First-principles data

Q: What does r2SCAN with semicore states give for an O atom (bonded to 3 In and 1 Zn at 1.98 to 2.19 Å) in a-InGaZnO4 obtained at a quenching rate of 3 K ps⁻¹ (quenched, defect-free, sample ID 7) (remark: such values missed their lab check; a learned potential made the glass)?
A: The ¹⁷O quadrupole coupling C_Q (eQV_zz/h) is 1.23 MHz.

Q: What does LAK on r2SCAN geometries give for an O atom (bonded to 2 In, 1 Ga and 1 Zn; 2.95 Å from the defect) at interstitial H (charge -1; as H on metal; nearest metals In at 1.8 Å, In at 1.9 Å, Ga at 2.8 Å, In at 3.4 Å and Ga at 3.5 Å) in amorphous InGaZnO_x (In/Ga/Zn molar ratio 2/1/1) (remark: such values missed their lab check; a learned potential made the glass; usually not the lowest form at this charge)?
A: The ¹⁷O quadrupole coupling C_Q (eQV_zz/h) is -1.98 MHz.

Task: estimate the HSE06 on r2SCAN geometries result for an O atom (bonded to 2 In and 2 Ga; to 2 In and 1 Ga without the defect; 3.50 Å from the defect) at an O vacancy holding one H (charge -1; as H on metal; the missing O was bonded to 1 In, 1 Ga and 1 Zn; nearest metals Ga at 1.4 Å, In at 1.8 Å, Zn at 2.2 Å, In at 3.2 Å and Zn at 3.3 Å) in amorphous InGaZnO_x (In/Ga/Zn molar ratio 4/2/3) (remark: such values missed their lab check; a learned potential made the glass; it may ionize in a larger cell; metals trap two of the electrons, and in HSE06 such forms are almost never as stable as charge +1).
Answer: ¹⁷O quadrupole coupling C_Q (eQV_zz/h) 2.84 MHz

Task: estimate the HSE06 on r2SCAN geometries result for an O atom (bonded to 3 Ga; 2.82 Å from the defect) at an O vacancy (charge 0; the missing O was bonded to 4 Ga; nearest metals Ga at 1.4 Å, Ga at 2.0 Å, Ga at 2.1 Å, Ga at 2.2 Å and Ga at 3.4 Å) in Ga2O3 with an amorphous structure (remark: such values missed their lab check; a learned potential made the glass; the sign means little, as η is near 1).
Answer: ¹⁷O quadrupole coupling C_Q (eQV_zz/h) 4.46 MHz

Task: estimate the r2SCAN result for an O atom (bonded to 3 In and 1 Ga; to 2 In and 1 Ga without the defect; 2.88 Å from the defect) at interstitial H (charge -1; as a hydroxyl; nearest metals In at 2.7 Å, In at 2.7 Å, In at 2.9 Å, In at 3.0 Å and Ga at 3.0 Å) in amorphous In-Ga-Zn oxide (In:Ga:Zn = 3:1:1) (remark: such values missed their lab check; a learned potential made the glass; metals trap two of the electrons, and in HSE06 such forms are almost never as stable as charge +1).
Answer: ¹⁷O quadrupole coupling C_Q (eQV_zz/h) 2.41 MHz and EFG asymmetry parameter η 0.58

Q: What does LAK on r2SCAN geometries give for an O atom (bonded to 3 In; 2.35 Å from the defect) at interstitial H (charge -1; as a hydroxyl; nearest metals Zn at 2.3 Å, Zn at 2.5 Å, In at 2.7 Å, In at 2.9 Å and In at 2.9 Å) in amorphous indium zinc oxide with an atomic In:Zn ratio of 2:1 (remark: such values missed their lab check; a learned potential made the glass; it may ionize in a larger cell; metals trap two of the electrons, and in HSE06 such forms are almost never as stable as charge +1; includes a lasting rearrangement of the glass)?
A: The ¹⁷O quadrupole coupling C_Q (eQV_zz/h) is 2.94 MHz.

Q: What does HSE06 on r2SCAN geometries give for an O atom (bonded to 3 In; 3.70 Å from the defect) at an O vacancy holding two H (charge +2; as one H on metal and a hydroxyl; the missing O was bonded to 2 In, 1 Ga and 1 Zn; nearest metals In at 2.1 Å, Zn at 2.2 Å, In at 2.2 Å, Ga at 2.4 Å and Ga at 3.7 Å) in amorphous In-Ga-Zn oxide (In:Ga:Zn = 10:1:1) (remark: such values missed their lab check; a learned potential made the glass)?
A: The ¹⁷O quadrupole coupling C_Q (eQV_zz/h) is 6.19 MHz.

Task: estimate the LAK on r2SCAN geometries result for an O atom (bonded to 2 In and 1 Ga at 1.82 to 2.16 Å) in amorphous In-Ga-Zn oxide (In:Ga:Zn = 3:1:2) (defect-free, quenched sample 1) (remark: such values missed their lab check; a learned potential made the glass).
Answer: ¹⁷O quadrupole coupling C_Q (eQV_zz/h) 4.00 MHz

Q: What does HSE06 on r2SCAN geometries give for an O atom (bonded to 1 In and 2 Ga at 1.82 to 2.05 Å) in amorphous InGaZnO_x (In/Ga/Zn molar ratio 2/2/1) (quenched, defect-free, sample ID 3) (remark: such values missed their lab check; a learned potential made the glass)?
A: The ¹⁷O quadrupole coupling C_Q (eQV_zz/h) is 5.48 MHz.

Q: What does r2SCAN give for an O atom (bonded to 2 In and 1 Ga; 3.26 Å from the defect) at an O vacancy (charge 0; the missing O was bonded to 2 In and 1 Ga; nearest metals In at 1.5 Å, In at 1.8 Å, Ga at 1.9 Å, Ga at 3.5 Å and In at 3.6 Å) in amorphous In-Ga oxide (In:Ga = 2:1) (remark: such values missed their lab check; a learned potential made the glass)?
A: The ¹⁷O quadrupole coupling C_Q (eQV_zz/h) is 4.48 MHz and the EFG asymmetry parameter η is 0.22.